First-principles data

HSE06@PBE run on Cs2LiSbCl6 in I4/mmm, no. 139 finished: theoretical band gap = 3.78 eV
PBE run on Pb2TiSiO6 in P4/mmm, no. 123, at a pressure of 7.5 GPa finished: theoretical smallest direct gap = 1.438 eV
GFN1-xTB (tight binding) run on indium gallium nitride InGaN2 in Pmn2_1, no. 31, +1% biaxial strain parallel to (001) finished: volume = 15.1 Å³/atom
PET-OMat-S (machine-learned potential) run on NbW2Re intermetallic in P4mm, no. 99 finished: formation energy = -0.08 eV/atom
PBEsol run on TaVC2 in R-3m finished: density = 10.68 g/cm³, mean distance to the nearest neighbour = 2.134 Å, lattice constant a = 3.055 Å, lattice constant c = 14.77 Å, mean distance from the V site to its 6 nearest neighbours = 2.116 Å
LAK run on indium aluminum antimonide In3AlSb4 in Pm, no. 6 (remark: doubtful: the gap is so narrow that the bands may be inverted) finished: electron effective mass = 0.02 m_e
r2SCAN run on MoRh9 intermetallic in P-6m2, no. 187 finished: formation energy = -0.01 eV/atom
GFN1-xTB (tight binding) run on GeSi7 in Pmm2, no. 25, at a pressure of 1 GPa finished: lowest optical phonon at the zone centre (negative if imaginary) = 90.75 cm⁻¹